First-principles data

HSE06 with r2SCAN's spin-orbit shift run on MoxW1−xS2 (x = 0.75)/InSe vdW heterojunction finished: theoretical lower sheet's gap = 2.39 eV, theoretical upper sheet's gap = 2.06 eV
r2SCAN+rVV10 run on cubic GaN(110)/Ga2Te5(101) finished: work of separation = 0.788 J/m², shortest distance across = 1.91 Å, interface dipole = 0.154 eV
r2SCAN+rVV10 run on bilayer ZrTe5 finished: normal stiffness = 42.1 GPa/nm, shear stiffness = 5.17 GPa/nm, gap between the layers' outermost nuclei = 2.05 Å
r2SCAN+rVV10 with HSE06 band edges run on RbNdSe2(10-14)/AgInTe2(110) heterostructure (remark: 4f levels left out) finished: valence offset (film less substrate) = -0.503 eV, conduction offset (film less substrate) = 1.21 eV